DFT results

* bare a-Al2O3, Al atom (bonded to 3 Cl, and to 2 O of the surface) of intact adsorbed AlCl3, coverage 0.90 per nm²: PBEsol ΔSCF on r2SCAN+rVV10 geometries (remark: its lab check passed, but had no case like this; one small patch, and a learned potential made the glass; partly dissociated, with a bond stretched by over 18%; a bond of the surface opens) ΔE_B(Al 2p3/2) relative to the substrate line 1.08 eV